Simulation summary

Formula	Space group	System	Functional	Remark	Result
(010)-oriented NiIn2 surface	#70	9.4 Å slab	DFT-r2SCAN	-	surface energy γ 0.80 J/m²
RbBeF3	P212121	(001) surface, 18.8 Å film	SevenNet-0 (machine-learned potential)	-	surface energy γ 0.16 J/m²
ScHfTaO6	P42nm	neutral Ta vacancy, 36-atom cell	DFT-r2SCAN	-	mean outward displacement of first-shell atoms from the defect site 0.269 angstrom; displacement d_max of the most displaced host atom 0.853 angstrom
Mg2C3	C2/m	Sn substituting for Mg, 1 in 24	DFT-PBEsol	doubtful: the cell isn't fully relaxed	calculated maximum gap around the Fermi energy 1.132 eV; calculated HOMO-LUMO energy gap ΔEHL 1.132 eV